* Tl2HgSiSe4 (I-42m, no. 121), under biaxial strain of +3% in the (100) plane, other dimensions fixed: PBEsol lowest optical phonon frequency at Γ (imaginary shown as negative) 16.59 cm-1